According to DFT (r2SCAN), Au4MgSc3 in R-3m has a net moment of 0.0 μB per atom.